{"formula": "MgZnSe2", "sg": "R3m", "xc": "r²SCAN", "harmonic mean of the directional hole effective masses [m0]": 0.378}
{"formula": "Li2CdGeBr6", "sg": "R3", "xc": "optB88-vdW", "harmonic mean of the directional hole effective masses [m0]": 1.450, "arithmetic mean of the Voigt and Reuss shear moduli [GPa]": 11.12, "Young's modulus E in the Hill approximation [GPa]": 29.48, "stiffness matrix element C11 [GPa]": 43.31, "stiffness matrix element C12 [GPa]": 21.44}
{"formula": "BiCu2CsCl6", "sg": "R-3, rhombohedral", "xc": "DFT-LDA", "remark": "doubtful", "harmonic mean of the directional hole effective masses [m0]": 2.439}
{"formula": "AlPS2Se2", "sg": "P1", "xc": "N12", "harmonic mean of the directional hole effective masses [m0]": 0.996}